crystal & symmetry & functional & result \\
\hline
HfZrMnSi2 & C2/m & DFT (r2SCAN) & d(log moment)/d(log volume) 1.89; K 136 GPa \\
AuRhNb$_{2}$ & P4/mmm & DFT (r2SCAN) & reflection dip wavelength λ$_{dip}$ 460 nm; R at the reflectance dip 51 % \\